First-principles data

the oxidative attack of H2O2 in water on the Si–Si bond of Si(OH)F-Si at a (100)-type edge of the hydrogen-terminated Si10 cage model of silicon (3 further explicit waters, etchant at 1 mol/L, multistep oxidation) was studied in r2SCAN-D4/SMD//B3LYP-D4 (remark: this method missed its lab check; in ωB97M-V/SMD it lies below a neighboring minimum, so is no barrier from that side), where its Gibbs energy of activation for TS1 measured from the separated reactants (Si-O formation and H transfer, 25 °C) equals 34.0 kJ mol⁻¹.
the aqueous oxidation of the Si-H bond of Si(AsH2)(SiH3)(OH)-H (a cluster model of silicon with arsenic) by H2O2 (3 further explicit waters, etchant at 1 mol/L, multistep oxidation) was studied in PBE0-D3(BJ)/SMD//B3LYP-D4 (remark: this method missed its lab check; in ωB97M-V/SMD it lies below a neighboring minimum, so is no barrier from that side), where its Gibbs energy of activation for TS1 measured from the separated reactants (Si-O formation and H transfer, 25 °C) equals 64.1 kJ mol⁻¹.
Within DLPNO-CCSD(T)/CBS//B3LYP-D4 plus ωB97M-V/SMD solvation, the reaction of F⁻ with the Si(SiH3)3–Br cluster model of halogen-etched Si that breaks the Si–Br bond in water (3 further explicit waters, etchant at 1 mol/L, associative path) (remark: this method missed its lab check; no saddle was found, so a constrained structure stands in for it; in ωB97M-V/SMD it lies below a neighboring minimum, so is no barrier from that side) is found to have an activation free energy from the separated reactants to the first transition state (Si–F bond formation) at 25 °C of 40.6 kJ mol⁻¹.
the aqueous cleavage of the Ge-S bond of Ge(OH)3-SGeH3 (a cluster model of sulfur-passivated germanium) by HF with H3O⁺ (3 further explicit waters, etchant at 1 mol/L, its parts already together, associative path) was studied in LC-ωPBE-D3(BJ)/SMD//B3LYP-D4 (remark: this method missed its lab check; in ωB97M-V/SMD it lies below a neighboring minimum, so is no barrier from that side), where its Gibbs energy of activation for TS1 measured from the separated reactants (Ge-F formation and H transfer, 25 °C) equals 50.0 kJ mol⁻¹ and its Gibbs free energy change from the isolated reactants to transition state 3 (germanium–sulfur bond scission) at 25 °C equals 54.9 kJ mol⁻¹.